| crystal | space group | functional | result |
|---|---|---|---|
| Ag$_3$PtI$_2$Cl$_6$ | C2/m, #12 | r²SCAN+rVV10 | volume 24.9 Å³/atom |
| C$_4$H$_{12}$BN | P$\bar{1}$, #2 | r²SCAN+rVV10 | hole mass (at 8° from b) 2.1 m_e; hole mass (at 9° from [10−1]) 6.6 m_e; hole mass (at 27° from the normal to the bc plane) 31 m_e |